Computed values

compound  case  method  remark  result
vacancy-compensated Mg-doped Pca2₁ Hf0.5Zr0.5O2, Mg on 6.25% of cation sites and vacancies on 3.12% of O sites  (001) film at 0% biaxial strain, one quasi-random Hf15Zr15Mg2O62 cell  HSE06 on r²SCAN+rVV10 geometries  not checked against measurements  calculated E_gap (counting any defect levels) 5.38 eV
tetragonal P42/nmc Hf0.5Zr0.5O2 co-doped with Gd on 6.25% of cation sites and F on 3.12% of anion sites  stress-free, one quasi-random Hf15Zr15Gd2O62F2 cell  DFT-HSE06  not checked against measurements; the tetragonal cell is distorted, and is tetragonal only on average; 4f levels left out  calculated E_gap (counting any defect levels) 5.87 eV
Lu-doped antipolar orthorhombic Pbca ZrO2 with 18.8% Lu on the cation sites and 4.69% charge-compensating O vacancies on the O sites  stress-free, one quasi-random Zr26Lu6O61 cell  HSE06 on r²SCAN+rVV10 geometries  not checked against measurements; a more distorted form of the stress-free antipolar phase is lower  calculated E_gap (counting any defect levels) 5.16 eV
wurtzite GaN alloyed with In at 33.3% of the cation sites  (0001) film at +1% biaxial strain, one quasi-random Ga32In16N48 cell, lowest unconstrained path found for polarization reversal in 48 formula units  HSE06 on r²SCAN+rVV10 geometries  -  calculated E_gap (at the transition state) 1.94 eV